Computed values

triclinic Ca₈F₁₂O₄₀Si₁₉ (space group P1, no. 1) was studied in r2SCAN meta-GGA, where its density equals 2.65 g/cm³, its energy above competing phases equals 52 meV/atom and its cohesive energy equals 6.19 eV/atom.
Within r2SCAN meta-GGA, hexagonal BPt₂Y (space group P6₂22, no. 180) is found to have a share of sunlight that a flat surface absorbs of 47 %, a plasmonic quality −ε1/ε2 at 633 nm of 0.00, a reflectance at 633 nm of 51 %, a transmittance of daylight through a film 10 nm thick of 26 %, a contrast of the reflectance between polarisations at 633 nm of 1 points and a ratio of the second-greatest to the greatest of the three principal plasma energies of 0.59.